Computed values

According to r²SCAN, S occupying Ir sites at the coincidence-lattice interface of IrAl(110) against Ta-terminated TaN(0001) (WC structure) (one solute atom per 1.14 nm², with TaN strained -0.4% and -4.2% to fit a 9:16 surface-cell match at 5.9° rotation) (remark: not checked against measurements; an idealized interface, with no sites tried inside the TaN; the host has moments that may be an artifact; the conductor would break within itself first) has a bulk-to-surface segregation energy (substitutional in IrAl to the TaN fracture face, negative when the surface is preferred) of -5.88 eV.